Q: What does HSE06 on r2SCAN geometries give for a Zn atom (bonded to 4 O at 1.92 to 2.05 Å) in amorphous InGaZnO_x (In/Ga/Zn molar ratio 2/1/3) (defect-free, quenched sample 3) (remark: such values missed their lab check; a learned potential made the glass; the sign means little, as η is near 1)?
A: The ⁶⁷Zn quadrupolar coupling constant C_Q is -18.7 MHz.

Task: estimate the rev-vdW-DF2 result for a ZrSSe (Se-Zr-S from the bottom) on PtSe2 bilayer midway between AbC AcB and AbC BaC stacking (sites lettered from the bottom, anions in capitals, strained to a common lattice) (remark: not checked against measurements).
Answer: electrostatic potential difference (vacuum above minus vacuum below) 25.8 mV

Q: What does r2SCAN+rVV10 give for the band of the scissor of SiH2 bonded to two Ge (one mode per cell) at the reacting site before the step SiH2* → SiH* + H* (bridging neighbouring atoms of two dimers in one row (Ge and Ge)) on otherwise adsorbate-free Si(001)(2×1) (2.4 nm² cell)?
A: The band position (harmonic approximation) is 906 cm⁻¹ and the harmonic freq. (deuterated, H → D) is 656 cm⁻¹.

Q: What does r²SCAN give for AlN (F-43m) (in tension along [100], other stresses relaxed) (remark: on a k-mesh that may miss the band edges)?
A: The calculated bandgap under a tensile strain of 12.5% is 3.34 eV, the calculated bandgap under a tensile strain of 15% is 3.21 eV, the calculated bandgap under a tensile strain of 17.5% is 3.09 eV and the calculated bandgap under a tensile strain of 20% is 2.78 eV.

Task: estimate the HSE06-D3(BJ) on r2SCAN+rVV10 geometries result for a bilayer of GaSe-type Ga2SeTe (Se-Ga-Ga-Te from the bottom) on SnSe2 in AbC BccB stacking (sites lettered from the bottom, anions in capitals, strained to a common lattice) (remark: not checked against measurements).
Answer: electrostatic potential difference (vacuum above minus vacuum below) 384.7 mV

Task: estimate the r²SCAN result for Si substituting for Ni at the metastable form of the coincidence interface of NiAl(110) with N-terminated wurtzite AlN(000-1) (one solute atom per 0.93 nm², matched at 8:11 surface cells, rotated by 12.4°, AlN strained by 3.7% and -2.7%) (remark: not checked against measurements; an idealized interface, with no sites tried inside the AlN; the clean interface may be only metastable; the conductor would break within itself first; the fracture surfaces are metastable; includes a transfer of charge that parted faces wouldn't have).
Answer: bulk-to-surface segregation energy (substitutional in NiAl to the AlN fracture face, negative when the surface is preferred) -6.07 eV

Task: estimate the HSE result for Pb substituting for Mo in free-standing monolayer 2H-MoS2 (remark: the same atoms are lower as another defect; such sites, shapes and spins missed their lab check).
Answer: dNN(Pb–S), q = +1 2.61 Å, Bader partial charge on the Pb atom, cell charge +1 1.22 e, dNN(Pb–S), q = 0 2.59 Å, Bader partial charge on the Pb atom, cell charge 0 1.21 e, spin magnetic moment per supercell, charge state -1 1 Bohr magnetons and dNN(Pb–S), q = -1 2.57 Å

Task: estimate the r²SCAN result for a Ga atom (bonded to 4 O; 3.35 Å from the defect) at interstitial H (charge -1; as H on metal; nearest metals Ga at 1.6 Å, Zn at 2.3 Å, Zn at 2.4 Å, Ga at 2.7 Å and Zn at 3.1 Å) in amorphous InGaZnO_x (In/Ga/Zn molar ratio 1/3/2) (remark: not checked against measurements; a learned potential made the glass; usually not the lowest form at this charge; without the cell's charged background, about 0.2 eV higher per unit of positive charge; with the core hole its sign may differ).
Answer: initial-state Ga 1s core-level binding energy shift relative to the Ga average in the defect-free film 0.00 eV and initial-state Ga 1s core-level shift (CLS) from the same atom's binding energy in the pristine structure 0.06 eV

Task: estimate the HSE06 ΔSCF on r2SCAN geometries result for the (Cu(Ga)–O(As)) defect complex in AsGa (charge -1, atom: Cu with 3 As at 2.30 Å, part of the defect) (remark: such values missed their lab check, which had only other elements; one k-point can split like atoms by about 0.3 eV).
Answer: Cu 2p XPS chemical shift vs. Cu on the Ga site (q = -2) 0.45 eV

Task: estimate the r²SCAN result for the (S(O)–Sn(Hf)) defect complex in monoclinic HfO2 (P21/c, #14) (charge +2, on the O site with 3 Hf at 2.04 to 2.14 Å) (remark: such values missed their lab check).
Answer: initial-state O 1s core-level shift ΔEB with respect to the perfect crystal for the atom at 3.2 Å from the defect centre 0.56 eV, initial-state O 1s core-level shift ΔEB with respect to the perfect crystal for the atom at 3.3 Å from the defect centre 0.36 eV, initial-state O 1s core-level shift ΔEB with respect to the perfect crystal for the atom at 3.7 Å from the defect centre 0.69 eV, O 1s binding energy shift from the defect-free crystal in the initial-state approximation, for one atom 3.8 Å from the defect centre (lower value of 2 site types at this distance) 0.35 eV, initial-state chemical shift of the oxygen 1s binding energy, referenced to the perfect lattice, for the atom with the higher value of 2 distinct kinds lying 3.8 Å from the centre of the defect 0.62 eV and initial-state O 1s core-level shift ΔEB with respect to the perfect crystal for the atom at 4.1 Å from the defect centre 0.36 eV

Q: What does transition-state theory on RPBE with r2SCAN+rVV10's prefactor give for a single Zr adatom at a close-packed step of Ir(100) (remark: the same calculation in r2SCAN+rVV10 missed its lab check on barriers)?
A: The rate constant k(25 °C) per path for hops along the step's lower edge is 48 s⁻¹, the rate constant k(100 °C) per path for hops along the step's lower edge is 7400 s⁻¹, the rate constant k(250 °C) per path for hops along the step's lower edge is 2.3e+06 s⁻¹ and the rate constant k(400 °C) per path for hops along the step's lower edge is 5.6e+07 s⁻¹.

Q: What does PBEsol ΔSCF on r2SCAN+rVV10 geometries give for an S atom (in C2H5S; bonded to C, and to 3 La of the surface) of reacted EtSH (split into C2H5S (on La) and H (on O)) on pristine hexagonal La2O3(0001) (coverage 0.83 per nm²) (remark: not checked against measurements; other products may be lower; a little less sure, as it converged slowly)?
A: The ΔEB(S 2p3/2) relative to S bound to H and C in C₂H₅SH(g) is -3.34 eV.

Q: What does r2SCAN molecular dynamics give for the recoil ejection of WH from the surface of initially clean W(110) with 7.1 H atoms added per nm² (kick along the outward normal to the group WH as a whole with ligands that it shared with its neighbours, which has 10 W-W, 2 W-H and 2 H-W bonds to the surface and whose W lies 1.07 Å below the highest atom, 0.85 nm² cell at 0 K, one trajectory after a recoil of 11.43 eV, the departing fragment being the kicked atoms with any ligands that hung on them, less any that have broken away)?
A: The restoring force on the departing fragment at 167.08 fs is 0.73 eV/Å, the restoring force on the departing fragment at 215.22 fs is 0.33 eV/Å and the restoring force on the departing fragment at 267.94 fs is 0.20 eV/Å.

Task: estimate the harmonic transition-state theory on RPBE//rev-vdW-DF2 result for the reaction Ni(CH2CHCH2)(Cp)* → Ni(CH2CHCH2)* + (Cp)* on Al/Ni-terminated NiAl(110) precovered with 2.1 CH3CH(CH2)CH3 per nm² (0.94 nm² cell) (remark: DFT didn't follow the whole path; may be too fast, as any rise to the separated fragments isn't counted; the reactant is unbound in this method, so this means little).
Answer: log10 of the rate constant of the forward reaction in s⁻¹ at 200 °C -1.4, log10 of the rate constant of the forward reaction in s⁻¹ at 300 °C 1.0 and log10 of the rate constant of the forward reaction in s⁻¹ at 400 °C 2.8

Q: What does LAK on r2SCAN geometries give for Ce_Ga-substituted α-Ga2O3 (R-3c) at an Ce fraction of 1.56% on the Ga site, 6.5×10²⁰ cm⁻³ (periodic array of neutral dopants, at the undoped r2SCAN lattice, no spin-orbit coupling) (remark: the same calculation in HSE06 missed its lab check; dopant states pin the Fermi level, so the carrier count is an estimate)?
A: The calculated Eg(doped) − Eg(undoped), taken between host-like band edges is 0.084 eV.

Q: What does LC-ωPBE-D3(BJ)/SMD//B3LYP-D4 with no outer waters give for the aqueous conversion of [Hg(C5H7O2)(H2O)3]⁺ (roughly seesaw, singlet, ligand bound by 1 C) to [Hg(C5H7O2)(H2O)]⁺ (linear, singlet, ligand bound by 1 C) (balanced by liquid water; ligand, in any protonation state: acetylacetonate) (remark: not checked against measurements)?
A: The Gibbs energy change under standard-state conditions at 25 °C is -9.1 kJ mol⁻¹.

Q: What does HSE give for Mg on Ga's site next to a vacancy of Ga in β-Ga2O3 (C2/m) (on the Ga site with 4 O neighbours at a mean 1.84 Å and the Ga site with 6 O neighbours at a mean 2.00 Å, net spin 2 μB at charge -2 and 1 μB at charge -3, in a metastable form at charge -2) (remark: the pair isn't bound at some charges; an unsure charge correction; its two charges lie on unlike sites; such values missed their lab check)?
A: The PL band width W(0 K) for electron capture by the -2 state is 0.59 eV.

Task: estimate the r2SCAN+rVV10//rev-vdW-DF2 result for CH2OH adsorbed on Ru(0001) precovered with 1.3 cod per nm² (1.59 nm² cell, cod: 1,5-cyclooctadiene) (remark: the same calculation in rev-vdW-DF2 missed its lab check on clean surfaces).
Answer: formation energy referenced to gas-phase CH4, H2O and H2 0.89 eV

Q: What does HSE give for interstitial oxygen near the interfaces of a Hf0.5Zr0.5O2/SiO2 bilayer dielectric on Si(001) (1.5 Å into the amorphous SiO2 from interface 3, the second interface of SiO2 with Hf0.5Zr0.5O2, bonded to 1 O + 1 Si at charge 0, bonded to 2 Si at charge -2, Fermi level at the VBM of Si, against O2 molecules) (remark: one site in one model; not checked against measurements)?
A: The formation energy, charge state 0 is 1.01 eV.

Q: What does PBEsol on r2SCAN geometries give for a single Ag interstitial in bond-switching amorphous SiO2 of ordinary density (charge 0, mean over cells) (remark: not checked against measurements; the glass is a bond-switching model; a lower path may be missing)?
A: The migration barrier over 10 Å from the lowest-energy site is 0.50 eV.

Q: What does rev-vdW-DF2 give for the band of the bend of SiH bonded to four Mo (the higher in wavenumber of 2 such; one mode per cell) at the reacting site before the step SiH2* → SiH* + H* (earlier: SiH4 dissociates at its bond to H, then the fragment gives H to the face) on bare Mo(110) (1.1 nm² cell) (remark: not checked against measurements)?
A: The IR intensity per cell with the field normal to the surface is 2.4 km/mol.

Task: estimate the LAK on r2SCAN geometries result for an O atom (bonded to 2 Ga and 2 Zn; 3.98 Å from the defect) at interstitial H (charge -1; as a hydroxyl; nearest metals Zn at 2.3 Å, Zn at 2.4 Å, Zn at 2.6 Å, Ga at 2.8 Å and Ga at 3.5 Å) in amorphous In-Ga-Zn oxide (In:Ga:Zn = 1:2:1) (remark: such values missed their lab check; a learned potential made the glass; metals trap two of the electrons, and in HSE06 such forms are almost never as stable as charge +1; includes a lasting rearrangement of the glass).
Answer: ¹⁷O quadrupolar coupling constant C_Q 4.67 MHz

Task: estimate the optB88-vdW//rev-vdW-DF2 result for the reaction Al(EtCp)Cl2* → AlCl2* + (EtCp)* on Al/Ru-terminated RuAl(110) (remark: this method puts whole depositions too far uphill; an adsorbate's ring lies on the surface, and has nearly left its metal).
Answer: ΔE_rxn (species adsorbed separately) 0.10 eV

Q: What does ωB97M(2) with measured sublimation enthalpies give for rhodium deposition via Rh(CH2CHCH2)(CO)2(g) + 3 HCOOH(g) → Rh(s) + 8 CO(g) + 11/2 H2(g) (remark: the same calculation in ωB97M-V missed its lab check)?
A: The reaction enthalpy at 298 K is 4.97 eV.

Task: estimate the r2SCAN+rVV10 result for a surface O atom (bonded to 3 Zn, and to Zn of the adsorbate; level with the adsorbate-free surface's top heavy atom) beside the adsorbed product of the step ZnEt2 → ZnEt* + Et* on bare wurtzite ZnO(10-10) (coverage 0.75 per nm²) (remark: the product may have lower forms).
Answer: distance from O to its nearest bonded Zn neighbour 1.96 Å, maximum bond distance r_max(O–Zn) 2.10 Å and bond length between surface O and adsorbate Zn 1.85 Å

Task: estimate the r²SCAN result for the (Si(Ge)–Y(Ge)) defect complex in hexagonal GeO2 (charge -1, C1 symmetry, local vibrational mode: the 4th highest of 7, in a phonon gap) (remark: the structure may be metastable in r2SCAN; may lie within the host's longitudinal optical band).
Answer: normalised kinetic energy distribution (KED) weight of the Ge atom contributing less to the mode out of 2 nearby 0.02 and angle between the c axis and the displacement of the defect Si atom 69 deg

Task: estimate the ωB97X-D3(BJ) result for the vapor-phase conversion of ZrCl4 to Zr(CH3CH(CH3)O)Cl3 by protonolysis with CH3CH(CH3)OH (byproduct HCl).
Answer: entropy change of the reaction at 298 K and 1 bar -8.5 J/(mol K) and zero-point energy correction to the reaction enthalpy -11.4 kJ mol⁻¹

Q: What does ωB97M-V//r2SCAN+rVV10 give for the etch step (*N)2(*NH)Si(NH2) + HF(g) + MeOH(g) → (*N)2(*NH)SiF + CH3OH(g) + NH3(g) (HF replacing NH2, with MeOH as the proton's relay) on β-Si3N4(0001) terminated with 6.0 NH2/nm² and 6.0 NH/nm² (1.50 nm² cell) (remark: not checked against measurements; a proton is already shared or passed in the adsorbed state; other bonds change too)?
A: The total co-adsorption energy of the two molecules in the initial state, negative for binding is -1.29 eV.

Task: estimate the HSE result for Ge on Si's site next to a vacancy of Si in 4H-SiC (P63mc) (on the quasi-cubic site of Si and the quasi-cubic site of Si, net spin 2 μB at charge -2 and 1 μB at charge -3) (remark: the spin is unsure; the pair isn't bound at some charges; such values missed their lab check).
Answer: structural relaxation energy of the q = -2 state from the atomic positions of the q = -3 state 0.33 eV, Huang–Rhys factor on the q = -2 potential energy surface, starting from the q = -3 structure 4.4, effective vibrational energy ħΩ of the charge -2 state along the -2/-3 configuration coordinate 64 meV, structural relaxation energy of the q = -3 state from the atomic positions of the q = -2 state 0.35 eV, Huang–Rhys factor on the q = -3 potential energy surface, starting from the q = -2 structure 4.6 and effective vibrational energy ħΩ of the charge -3 state along the -2/-3 configuration coordinate 69 meV

Q: What does HSE06 on r2SCAN geometries give for a Zn atom (bonded to 3 O and 1 H; to 4 O without the defect; 1.90 Å from the defect) at an O vacancy holding two H (charge 0; as two H on metals; the missing O was bonded to 1 In and 3 Zn; nearest metals Zn at 1.8 Å, In at 1.9 Å, Zn at 2.0 Å, Zn at 3.2 Å and Zn at 3.2 Å) in InGaZnO4 (amorphous, low density, 4.75 g/cm³) (remark: such values missed their lab check; a learned potential made the glass; includes a lasting rearrangement of the glass)?
A: The ⁶⁷Zn quadrupolar coupling constant C_Q is -43.8 MHz.

Task: estimate the B3LYP-D4/C-PCM result for the oxidation of the Si–Ge bond in the SiGe cluster model Si(GeH3)(OH)2-GeH3 by H2O2 in aqueous solution (2 further explicit waters, etchant at 1 mol/L, multistep oxidation) (remark: this method missed its lab check; a lower path may exist; ωB97M-V's barriers for Ge and SiGe are far above those from measured etch rates).
Answer: Gibbs free energy rise ΔG (25 °C, between the two barrier-defining points of ωB97M-V) 101.9 kJ mol⁻¹

Q: What does PBEsol ΔSCF on r2SCAN+rVV10 geometries give for a Ga atom (in Cl5Ga2; bonded to 3 Cl, and to 3 O of the surface) of the adsorbed product of the step O-H* + Ga2Cl6 → O-Ga2Cl5* + HCl on hydroxylated α-Al2O3(0001), with 15.3 bridging OH per nm² (coverage 0.73 per nm²) (remark: its lab check passed, but had no case like this; its calibration, in a metal, may not carry over; the product may have lower forms)?
A: The Ga 2p3/2 core ionization energy (relative to the vacuum level of the surface with no adsorbate, calibrated using one experimental peak) is 1122.06 eV.